Computed values

Task: estimate the hybrid DFT (HSE06) result for a Mo-on-Si substitution in 3C-silicon carbide (3C polytype, charge +1, spin 1/2, about D2d symmetry, nucleus: Si with 4 C at 1.88 to 1.89 Å, 4.36 Å from the atom with the most spin, mean of 4 alike) (remark: the isotropic part lacks core polarization).
Answer: ²⁹Si a$_{iso}$ -1.12 MHz and A$_{dip}$(²⁹Si) (A∥ = A$_{iso}$ + 2A_dip) -0.21 MHz

Q: What does r²SCAN on HSE06 geometries give for a Mn-on-Hf substitution in hafnium silicate in I4$_{1}$/amd, No. 141 (charge +1, spin 2, about Cs symmetry, nucleus: Si with 4 O at 1.57 to 1.66 Å, 3.52 Å from the atom with the most spin) (remark: the ground state is unsure; the isotropic part lacks core polarization)?
A: The ²⁹Si a$_{iso}$ is 7.54 MHz and the A$_{dip}$(²⁹Si) (A∥ = A$_{iso}$ + 2A_dip) is -0.23 MHz.

Task: estimate the r²SCAN on HSE06 geometries result for Re on Si's site in β-Si3N4 in P63/m (charge +2, spin 1/2, about Cs symmetry, nucleus: Si with 4 N at 1.71 to 1.79 Å, 3.17 Å from the atom with the most spin) (remark: the isotropic part lacks core polarization).
Answer: ²⁹Si a$_{iso}$ -17.5 MHz and A$_{dip}$(²⁹Si) (A∥ = A$_{iso}$ + 2A_dip) -2.04 MHz

Task: estimate the PBEsol on HSE06 geometries result for Au on Si's site next to interstitial vanadium (V, which isn't a vacancy) in diamond cubic Si in Fd-3m (charge +2, spin 1, about C2v symmetry, nucleus: Si with 4 Si at 2.35 to 2.41 Å and 1 V at 2.75 Å, 2.75 Å from the atom with the most spin) (remark: the isotropic part lacks core polarization).
Answer: ²⁹Si a$_{iso}$ -0.75 MHz and A$_{dip}$(²⁹Si) (A∥ = A$_{iso}$ + 2A_dip) -4.99 MHz

Q: What does PBEsol on HSE06 geometries give for the complex formed by antisite N on the O sublattice and antisite N on the O sublattice in sinoite (disilicon dinitride oxide) (charge +1, spin 1/2, about Cs symmetry, nucleus: Si with 4 N at 1.69 to 1.84 Å, 1.84 Å from the atom with the most spin, mean of 2 alike) (remark: the isotropic part lacks core polarization)?
A: The ²⁹Si a$_{iso}$ is 12.6 MHz and the A$_{dip}$(²⁹Si) (A∥ = A$_{iso}$ + 2A_dip) is 0.52 MHz.

Q: What does PBEsol on HSE06 geometries give for the complex formed by Na in an interstitial position and a S-on-O substitution in α-quartz silica in P3$_{2}$21, No. 154 (charge 0, spin 1/2, about C1 symmetry, nucleus: Si with 3 O at 1.69 to 1.73 Å and 1 S at 2.24 Å, with the most spin) (remark: the isotropic part lacks core polarization)?
A: The ²⁹Si a$_{iso}$ is -1267 MHz and the A$_{dip}$(²⁹Si) (A∥ = A$_{iso}$ + 2A_dip) is -39.4 MHz.

Task: estimate the PBEsol on HSE06 geometries result for the complex formed by a Si-on-Ga substitution and a Li-on-Ga substitution in beta-gallium oxide in C2/m, No. 12 (charge 0, spin 1/2, on the Ga site with 4 O at a mean 1.84 Å and the Ga site with 4 O at a mean 1.84 Å, about C1 symmetry, nucleus: Si with 4 O at 1.60 to 1.67 Å, part of the defect, 4.64 Å from the atom with the most spin) (remark: the isotropic part lacks core polarization).
Answer: ²⁹Si a$_{iso}$ 0.11 MHz and A$_{dip}$(²⁹Si) (A∥ = A$_{iso}$ + 2A_dip) -0.11 MHz

Q: What does PBEsol on HSE06 geometries give for the complex formed by a Te-on-P substitution and a Si-on-Ga substitution in gallium phosphide (charge +1, spin 1/2, about C3v symmetry, nucleus: Si with 3 P at 2.24 Å and 1 Te at 2.87 Å, part of the defect and with the most spin) (remark: this charge is never the stable one; the isotropic part lacks core polarization)?
A: The ²⁹Si a$_{iso}$ is -217 MHz and the A$_{dip}$(²⁹Si) (A∥ = A$_{iso}$ + 2A_dip) is -36.9 MHz.